Compound & Symmetry & Case & Functional & Remark & Result \\
\hline
hexagonal close-packed La & - & +2% biaxial strain in the (0001) plane & revPBE+SOC & - & mean Fermi velocity 3.660 10⁵ m/s \\
EuCu & Pm-3m & - & r2SCAN meta-GGA & - & mean Fermi velocity 3.443 10⁵ m/s; largest spin moment on one atom 6.562 μB \\
alpha-Co & P6$_3$/mmc & +1.6% biaxial strain in the (0001) plane, other dimensions held & PW91 & doubtful & mean Fermi velocity 3.264 10⁵ m/s; energy relative to the unstrained cell 8.927 meV/atom \\
orthorhombic BaSi & Cmcm & +3% biaxial strain in the (001) plane & DFT (PBEsol) & doubtful & mean Fermi velocity 3.050 10⁵ m/s \\
trigonal PtSe$_2$ & P$\bar{3}$m1 & on the lattice of PtS2 & DFT-LDA & doubtful & mean Fermi velocity 5.372 10⁵ m/s \\
LuIn2Si & P4/mmm & - & DFT (PBEsol) & - & mean Fermi velocity 7.476 10⁵ m/s; shear modulus (Hill average) 32.12 GPa; Young's modulus (Hill average) 84.33 GPa; elastic constant C11 117.2 GPa; elastic constant C12 57.77 GPa; elastic constant C13 56.73 GPa \\
hexagonal BiSb & P6$_3$mc & - & PBE+D4 & - & mean Fermi velocity 3.419 10⁵ m/s; energy relative to the P2/m structure 205.5 meV/atom \\
trigonal TiS$_2$ & P$\bar{3}$m1 & - & DFT-LDA & - & mean Fermi velocity 3.576 10⁵ m/s \\
cubic AgF & Fm$\bar{3}$m & on the lattice of NaF & PW91 & - & mean Fermi velocity 2.262 10⁵ m/s \\
L12 Ni$_3$Ge & Pm$\bar{3}$m & - & RPBE & - & mean Fermi velocity 1.562 10⁵ m/s \\
rhombohedral AlCu & R$\bar{3}$m & +0.5% biaxial strain in the (10-10) plane & DFT-LDA & doubtful & mean Fermi velocity 7.758 10⁵ m/s \\
hexagonal InSe & P6$_3$mc & - & DFT (PBEsol) & doubtful & mean Fermi velocity 4.584 10⁵ m/s \\
tetragonal WNbCN & P4/mmm & - & DFT (PBE) & doubtful & mean Fermi velocity 6.076 10⁵ m/s \\
orthorhombic MnFeNi & Imm2 & -1.2% biaxial strain in the (001) plane & DFT (PBEsol) & doubtful & mean Fermi velocity 2.176 10⁵ m/s; energy relative to the unstrained cell 5.738 meV/atom; mean in-plane stress, positive in tension -7.638 GPa \\
trigonal GaSi$_2$ & P$\bar{3}$m1 & - & DFT (PBEsol) & - & mean Fermi velocity 12.66 10⁵ m/s \\
Ga & Im-3m & - & DFT (PBEsol) & doubtful & mean Fermi velocity 16.50 10⁵ m/s \\
cubic In$_3$Bi & Fm$\bar{3}$m & - & RPBE & doubtful & mean Fermi velocity 9.714 10⁵ m/s \\
tetragonal CoNiSnSi & P4mm & - & PBEsol+SOC & - & mean Fermi velocity 3.459 10⁵ m/s \\
EuSnN2 & P3m1 & +0.8% biaxial strain in the (0001) plane & r2SCAN meta-GGA & - & mean Fermi velocity 1.535 10⁵ m/s; largest spin moment on one atom 6.259 μB \\
NaCa & P4/mmm & on the lattice of SrCa & DFT (PBEsol) & doubtful & mean Fermi velocity 5.607 10⁵ m/s \\
tetragonal TaZrN$_2$ & P4/mmm & - & DFT (PBEsol) & doubtful & mean Fermi velocity 9.190 10⁵ m/s \\
CaTl3 & Pm-3m & - & r2SCAN meta-GGA & doubtful & mean Fermi velocity 9.297 10⁵ m/s \\
rhombohedral NiCoO$_2$ & R$\bar{3}$m & - & DFT-LDA & - & mean Fermi velocity 2.250 10⁵ m/s \\
hexagonal Cu$_3$Sn & P$\bar{6}$m2 & - & DFT (PBEsol) & doubtful & mean Fermi velocity 8.042 10⁵ m/s \\